{"compound": "Ba3Pt3AlZn2In3", "space_group": "Cm, #8", "method": "PET-OMat-S (machine-learned potential)", "bulk modulus [GPa]": 48}
{"compound": "K2SrSnTe4", "space_group": "I-42m, #121", "method": "PBEsol", "bulk modulus [GPa]": 18}
{"compound": "NiCu2In4", "space_group": "R-3m", "method": "SevenNet-0 (machine-learned potential)", "bulk modulus [GPa]": 73}
{"compound": "In2Al3P2As3", "space_group": "R3m, #160", "method": "PET-MAD-S 1.6 (machine-learned potential)", "bulk modulus [GPa]": 66}